First-principles data

At the HSE06 with spin–orbit coupling level, the junction between InxGa1−xP (x = 0.3125) and In0.5Al0.5As0.125P0.875 on GaAs(001) shows an electron barrier from the first layer into the second of -0.030 eV, a hole barrier from the first layer into the second of 0.226 eV, a calculated first layer's gap of 1.960 eV and a calculated second layer's gap of 2.156 eV.

According to r2SCAN with HSE06 band edges, crystalline NiW on amorphous HfSiO4 (remark: a learned potential made the glass; doubtful) has a hole barrier of 4.222 eV.